Q: What does RPBE on r2SCAN+rVV10 geometries give for one Rh atom on free-standing monolayer 1H-MoS2 with a 21.8° tilt boundary of pentagons and heptagons, with Mo-Mo bonds (remark: the same calculation in r2SCAN+rVV10 missed its lab check)?
A: The −ΔE_ads at the most stable site, relative to the free atom is 4.14 eV, the transition-state energy for penetration relative to the free atom is -2.54 eV, the most favorable site energy, adatom on the perfect sheet as reference is -1.79 eV and the saddle-point energy for permeation through the sheet, relative to an adatom on the pristine sheet is -0.19 eV.

Q: What does RPBE give for the bcc Mo(001)/Mo(001) interface with 6.7 × 10¹⁴ O atoms/cm² between the two sides (written bottom/top, parallel close-packed rows) (remark: the same calculation in r2SCAN missed its lab check; an idealized interface)?
A: The work of separation along the weakest cleavage plane is 3.27 J/m².

Task: estimate the r2SCAN+rVV10 result for single W atom on freestanding monolayer 1H-WSe2 with an O_Se substitutional defect in the upper face (remark: not checked against measurements; the top is a crossing of two electronic states; a trap on the path costs more to leave; from below, a trap on the path costs more to leave; assumes that the spin changes freely).
Answer: E_a for penetration of the sheet from above, from the landing site 1.42 eV and penetration barrier from below, relative to the landing site 0.16 eV

Task: estimate the B2GP-PLYP-D3(BJ)//ωB97X-D3(BJ) result for Br⁻ production by DEA to gas-phase TeBr3 with TeBr2 as the neutral fragment (remark: not checked against measurements).
Answer: thermochemical onset at 0 K -2.11 eV

Task: estimate the r2SCAN-D4//ωB97X-D3(BJ) result for gaseous GeH3(NCO) (name: (isocyanato)germane) (remark: not checked against measurements).
Answer: ionisation energy (vertical) 10.44 eV, adiabatic ionization energy 10.23 eV, adiabatic electron affinity 0.13 eV and vertical detachment energy of the anion 2.19 eV

Task: estimate the B3LYP-D4/C-PCM result for the fourth intermediate in the aqueous cleavage of the Zr-O bond of Zr(OH)3-OZr(OH)3 (a cluster model of ZrO2) by HF2⁻ (3 further explicit waters, etchant at 1 mol/L, a path on which the metal first binds the new group; at this point: with the bond whole and a new group other than water on the metal).
Answer: length of the Zr–O bond to the leaving group 2.506 angstrom

Q: What does LAK on r2SCAN geometries give for a Zn atom (neighbours O at 1.91, 1.93, 2.00 and 2.16 Å; H at 1.67 Å; nearest metal Zn at 2.81 Å; 1.67 Å from the defect) at interstitial H (charge 0; as H on metal; nearest metals Zn at 1.7 Å, Zn at 1.7 Å, Ga at 2.8 Å, In at 3.1 Å and In at 3.2 Å) in a-InGaZnO4 obtained at a quenching rate of 3 K ps⁻¹ (remark: a learned potential made the glass; the structure isn't a minimum in HSE06; the isotropic part lacks core polarization; this form is never the stable one in HSE06)?
A: The ⁶⁷Zn Fermi contact coupling constant is -59.7 MHz, the smallest-magnitude ⁶⁷Zn A-tensor principal component is -47.5 MHz, the ⁶⁷Zn hyperfine principal value (intermediate in magnitude) is -50.6 MHz and the zinc-67 principal hyperfine parameter A of largest magnitude is -81.0 MHz.

Q: What does r2SCAN meta-GGA give for an O atom (bonded to 1 In, 2 Ga and 1 Zn at 1.87 to 2.31 Å) in a-InGaZnO (In:Ga:Zn = 2:1:1) (undefected host, quenched structure no. 3) (remark: such values missed their lab check; a learned potential made the glass; the sign means little, as η is near 1)?
A: The ¹⁷O quadrupole coupling constant (C_Q) is 3.43 MHz and the asymmetry η_Q of the quadrupole coupling tensor is 0.97.